Computed values

## La3MoS6 (Pnnm)
r2SCAN+rVV10 results
largest atomic moment: 1.95 μB
magnetisation: 0.00 T
lead of parallel spins over the best other order: -7 meV per magnetic atom

## BaMnIrO6 (P-31c)
r²SCAN results
largest atomic moment: 2.41 μB
magnetisation: 0.00 T
lead of parallel spins over the best other order: -169.6 meV per magnetic atom

## Ba4CaGe (P2_1/m)
r²SCAN results
largest atomic moment: 0.07 μB
magnetisation: 0.00 T
size of the spin polarisation at Fermi level: 0.00 %
lead of parallel spins over the best other order: -136 meV per magnetic atom

## LaYb2N3 (R-3m)
r²SCAN results
largest atomic moment: 0.83 μB
magnetisation: 0.00 T
size of the spin polarisation at Fermi level: 0.00 %